We ran DFT-LDA on Mo3ReS8 (P-6m2) (remark: doubtful: it includes the strain energy of another functional's geometry) and found that its formation energy from the elements is -0.92 eV/atom. When AgCoO$_{2}$ (R-3m) is calculated with DFT (r2SCAN), the formation energy from the elements is -0.91 eV/atom. In experiments on CdSe (α (hexagonal), P63mc), the formation enthalpy is -136 kJ/mol, or -0.705 eV/atom (298 K). When CdSe (P6$_{3}$mc) is calculated with DFT (PBEsol), the formation energy from the elements is -0.56 eV/atom. We ran revTPSS on Fe$_{2}$Pd (C2/m) (remark: not the ground state; doubtful: it includes the strain energy of another functional's geometry) and found that its formation energy from the elements is 0.12 eV/atom. When CNb$_{2}$O (P-6m2) is calculated with DFT (PBEsol), the formation energy from the elements is -1.31 eV/atom. We ran PET-MAD-S 1.6 (machine-learned potential) on AgAlLi$_{2}$ (F-43m) and found that its formation energy from the elements is -0.23 eV/atom. When AsGaIn$_{2}$Sb$_{2}$ (P3m1) is calculated with PET-OMat-S (machine-learned potential), the formation energy from the elements is -0.12 eV/atom. We ran DFT (PBEsol) on NiPtRuTi (P4mm) and found that its formation energy from the elements is -0.30 eV/atom.